Simulation summary

[DFT (PBEsol)] monoclinic Ga5InP3As3 [Pm, #6], ε_[100] = -1.5%, uniaxial: effective mass of electrons = 0.06 m_e